Computed values

Within MACE-MPA-0 (machine-learned potential), Na2MnCoAs2 (P-4m2, #115) is found to have a second-order elastic constant C44 of 18.67 GPa.
Within HSEsol, Hg3SeTe2 (P3m1, #156) is found to have a calculated bandgap of 0.00 eV.
CdHgSSe (P3m1, #156) was studied in PBEsol, where its atomic volume equals 26.8 A^3/atom.
In4GaAlN6 (P3m1, #156) was studied in PET-OMat-S (machine-learned potential), where its bulk modulus K equals 134 GPa.
Within PET-OMat-S (machine-learned potential), RuMo7 (P2/m, #10) is found to have an atomic volume of 15.6 A^3/atom.
Within PET-OMat-S (machine-learned potential), MgCu2SiS4 (Pmn2_1, #31) is found to have a formation enthalpy of -0.71 eV atom⁻¹.
Within LDA, TeSe5 (C2, #5) ((010)-plane biaxial strain: +0.5%) is found to have a calculated direct gap E_g,dir of 0.231 eV.
TiTaMo (Imma, #74) was studied in PBEsol, where its density of states within about 0.2 eV of the Fermi energy equals 0.849 states/eV per atom.